Simulation summary

## delta-WN (space group P-6m2)
DFT (r2SCAN) results
lattice constant a: 2.854 Å
lattice constant c: 2.888 Å
density: 16.13 g/cm³
mean distance to the nearest neighbour: 2.191 Å
shortest distance from W to its first shell of neighbours: 2.191 Å
longest distance from W to its first shell of neighbours: 2.191 Å
experiment: a = 2.893, c = 2.826 Å (hexagonal, WC type (Bh), possibly oxygen-containing), density 15940 kg/m³, or 15.94 g/cm³ (hexagonal)